DFT results

monoclinic Sr4CaCdO6 [No. 12] by r²SCAN → max. Γ phonon freq. (computed cell) 465.8 cm-1, enthalpy of mixing ΔH_mix from the P-3m1 end members Sr2CdO3 and Sr2CaO3 1.251 meV atom⁻¹
monoclinic Nb2MoO8 [No. 8] by HSE06 → max. Γ phonon freq. (computed cell) 983.3 cm-1
monoclinic MgZn3Hg2O6 [No. 6] by HSE06 → max. Γ phonon freq. (computed cell) 700.6 cm-1, enthalpy of mixing ΔH_mix from the R-3m end members Zn2HgO3 and Mg2HgO3 -1.052 meV atom⁻¹
AgAuCuVTe4 [P222] by HSE06 → max. Γ phonon freq. (computed cell) 280.6 cm-1, enthalpy of mixing ΔH_mix from the P-42m end members Ag2CuVTe4 and Au2CuVTe4 -0.216 meV atom⁻¹
tetragonal AgAl [No. 129] by EAM (force field) → max. Γ phonon freq. (computed cell) 236.5 cm-1
orthorhombic SrCa2As2P [No. 38] by r²SCAN → max. Γ phonon freq. (computed cell) 373.2 cm-1, enthalpy of mixing ΔH_mix from the P-62m end members Ca3As2P and Sr3As2P 11.14 meV atom⁻¹
β-Cu2HgI4 by HSE06 → max. Γ phonon freq. (computed cell) 126.1 cm-1
tetragonal Cs2NaInBr2Cl4 [No. 139] by GGA-PBEsol → max. Γ phonon freq. (computed cell) 258.1 cm-1
ZnS [P6222] by r2SCAN+rVV10 → max. Γ phonon freq. (computed cell) 338.9 cm-1
orthorhombic SrPtGeSi2 [No. 42] by MACE-MPA-0 (machine-learned potential) → max. Γ phonon freq. (computed cell) 360.7 cm-1
LiBO2 [I-42d] by r²SCAN → max. Γ phonon freq. (computed cell) 969.0 cm-1
rhombohedral Rb3Sc2AlSb3H3 [No. 146] by HSE06 → max. Γ phonon freq. (computed cell) 1602 cm-1, enthalpy of mixing ΔH_mix from the P3m1 end members RbScSbH and RbAlSbH 16.80 meV atom⁻¹